DFT results

Crystal	Space group	System	Method	Average nearest-neighbor distance [angstrom]	d_min(Ta–first shell) [angstrom]	Distance from tantalum to the furthest atom in its first coordination sphere [angstrom]
Nb4TaCN4	P3m1	+4.5% shear strain between [11-20] and [0001]	DFT (PBE)	2.189	2.181	2.280